First-principles data

[HSE06] ordered Ga0.75Al0.25P (space group P-43m, cubic), silver incorporated on the aluminum sublattice (Ag_Al), an ordered alloy: shortest Ag–P separation, defect charge -2 = 2.43 Å, distance of the Ag atom from the lattice site, charge -2 = 0.01 Å